DFT (r2SCAN) run on gallium arsenide (F-43m, no. 216), V_As at the Ga core of the Lomer edge dislocation, Burgers vector 1/2⟨110⟩, line along ⟨110⟩, glide plane (001), core structure: 5/7 ring, one defect per 16.0 Å of line (remark: this method missed its lab check in Si; may be much too strong, as the cell's other dislocations add to the shear; the clean dislocation would itself be charged; includes the potential of a charged line, which depends on the cell; the crystal between the cell's cores is strongly sheared) finished: binding energy to the dislocation in charge state +1 (positive = attractive) = 2.25 eV
DFT (r2SCAN) run on gallium nitride (P6_3mc, no. 186), Zn substituting for Ga at a mixed (a+c) threading dislocation, Burgers vector b = 1/3⟨11-23⟩, ξ ∥ [0001], glide plane (1-100), most stable core structure found, defect spacing of 10.4 Å along the dislocation line (remark: this method missed its lab check in Si; may not be converged with the cell's size) finished: binding energy to the dislocation in charge state -1 (positive = attractive) = 0.79 eV, binding energy to the dislocation in charge state +1 (positive = attractive) = 2.03 eV, binding energy to the dislocation in charge state 0 (positive = attractive) = 1.55 eV
HSE06 on r²SCAN geometries run on gallium phosphide (F-43m, no. 216), substitutional O on the P site at the Ga-core 30° Shockley partial, Burgers vector 1/6⟨112⟩, line along ⟨110⟩, glide plane (111), core structure: glide set, with its core atoms paired along the line, one defect per 15.4 Å of line (remark: the same calculation in r2SCAN missed its lab check in Si; includes the potential of a charged line, which depends on the cell) finished: segregation energy to the dislocation with E_F at VBM + 0.71 eV, sign chosen so that positive means attraction = 0.88 eV, segregation energy to the dislocation with E_F at VBM + 1.96 eV, sign chosen so that positive means attraction = 0.80 eV
HSE06 on r²SCAN geometries run on indium phosphide (F-43m, no. 216), V_In at the P core of the 30° Shockley partial dislocation, Burgers vector 1/6⟨112⟩, line along ⟨110⟩, glide plane (111), core structure: glide set, with its core atoms paired along the line, one defect per 16.7 Å of line (remark: the same calculation in r2SCAN missed its lab check in Si; includes the potential of a charged line, which depends on the cell; a neighbour fills the vacancy at the core or in the bulk) finished: segregation energy to the dislocation with E_F at VBM + 0.55 eV, sign chosen so that positive means attraction = 0.96 eV, segregation energy to the dislocation with E_F at VBM + 1.29 eV, sign chosen so that positive means attraction = 1.16 eV
dielectric-dependent r²SCAN hybrid on r²SCAN geometries run on SiC (F-43m), S on C's site at the Si core of the Lomer edge dislocation, Burgers vector 1/2⟨110⟩, line along ⟨110⟩, glide plane (001), core structure: 5/7 ring, one defect per 12.3 Å of line (remark: the same calculation in r2SCAN missed its lab check in Si; may be much too strong, as the cell's other dislocations add to the shear; the crystal between the cell's cores is strongly sheared) finished: binding energy to the dislocation in charge state +2 (positive = attractive) = 2.94 eV
HSE06 on r²SCAN geometries run on silicon (Fd-3m, no. 227), Be substituting for Si at the Lomer dislocation, Burgers vector 1/2⟨110⟩, line along ⟨110⟩, glide plane (001), core structure: 5/7 ring, one defect per 15.4 Å of line (remark: the same calculation in r2SCAN missed its lab check; the crystal between the cell's cores is strongly sheared) finished: binding energy to the dislocation in charge state -2 (positive = attractive) = 0.64 eV, binding energy to the dislocation in charge state 0 (positive = attractive) = 1.17 eV
DFT (r2SCAN) run on aluminum nitride (P6_3mc, no. 186), Sn substituting for Al at an a-type threading edge dislocation (TED), Burgers vector 1/3⟨11-20⟩, line along [0001], glide plane (1-100), core structure: 4 ring, one defect per 10.0 Å of line (remark: this method missed its lab check in Si; the clean core has a lower form, which was corrected for; the core shifts or is rebuilt, so it depends on the defects' spacing) finished: segregation energy to the dislocation with E_F at VBM + 0.56 eV, sign chosen so that positive means attraction = 1.61 eV, segregation energy to the dislocation with E_F at VBM + 3.09 eV, sign chosen so that positive means attraction = 3.37 eV
DFT (r2SCAN) run on carbon (Fd-3m, no. 227), C-site O impurity at the Frank partial bounding an extrinsic stacking fault, Burgers vector 1/3⟨111⟩, line along ⟨110⟩, fault plane (111), core structure: 5/7 ring, with every atom fourfold, one defect per 10.1 Å of line (remark: this method missed its lab check in Si) finished: segregation energy to the dislocation with E_F at VBM + 0.14 eV, sign chosen so that positive means attraction = 4.18 eV, segregation energy to the dislocation with E_F at VBM + 3.3 eV, sign chosen so that positive means attraction = 5.22 eV